DFT results

bare tetragonal SrTiO3(001), TiO2-ended, ordered monolayer of the carboxylic acid C9H18O2 (R-COOH → RCOO* + H*, R = octyl, H* on a surface anion) | r2SCAN+rVV10 on rev-vdW-DF2 geometries (remark: this kind of calculation missed its lab check) | surface coverage giving the lowest energy per molecule, out of 3.3 and 4.95: 3.30 molecules/nm²
bare Pt(111), ordered monolayer of the amine C18H39N (R-NH2 → RNH2*, R = octadecyl) | BEEF-vdW on rev-vdW-DF2 geometries (remark: this kind of calculation missed its lab check) | grafting density σ with minimum energy per molecule (σ = 3.75, 4.28 or 5): 3.75 molecules/nm²
uncoated W2N(001) in the tetragonal β-Mo2N structure type, ordered monolayer of the amine C4H11N (R-NH2 → RNH2*, R = butyl) | r2SCAN+rVV10 on rev-vdW-DF2 geometries (remark: this kind of calculation missed its lab check) | surface coverage giving the lowest energy per molecule, out of 3.64 and 5.46: 3.64 molecules/nm²
bare Al(111), ordered monolayer of the phosphonic acid C18H39O3P (R-PO(OH)2 → RPO3* + H2, R = octadecyl) | optB88-vdW on rev-vdW-DF2 geometries (remark: this kind of calculation missed its lab check; at one density or more, the molecules pull a cation off the surface, and may etch it) | grafting density σ with minimum energy per molecule (σ = 3.63, 4.15 or 4.84): 4.84 molecules/nm²
OH-saturated 4H-SiC(0001), each outermost Si carrying one OH, ordered monolayer of the aminosilane C12H29NSi (O-H* + R-SiMe2(NMe2) → O-SiMe2R* + HNMe2, R = octyl) | rev-vdW-DF2 (remark: this kind of calculation missed its lab check; on the hexagonally stacked one of this polytype's two terraces) | grafting density σ with minimum energy per molecule (σ = 2.04, 2.44 or 3.05): 2.04 molecules/nm²
bare RuAl(110), ordered monolayer of the carboxylic acid C5H10O2 (R-COOH → RCOO* + ½ H2, R = butyl) | rev-vdW-DF2 (remark: this kind of calculation missed its lab check; r2SCAN+rVV10's magnetism here may be an artefact) | grafting density σ with minimum energy per molecule (σ = 3.19, 3.99 or 5.32): 3.19 molecules/nm²
bare Re(0001), ordered monolayer of the carboxylic acid C9H18O2 (R-COOH → RCOO* + ½ H2, R = octyl) | rev-vdW-DF2 (remark: this kind of calculation missed its lab check) | grafting density σ with minimum energy per molecule (σ = 3.81, 4.36 or 5.08): 4.36 molecules/nm²
adsorbate-free wurtzite-structure ZnO(10-10), ordered monolayer of the sulfonic acid C8H18O3S (R-SO3H → RSO3* + H*, R = octyl, H* on a surface anion) | rev-vdW-DF2 (remark: this kind of calculation missed its lab check) | grafting density σ with minimum energy per molecule (σ = 2.39, 2.98 or 3.98): 2.98 molecules/nm²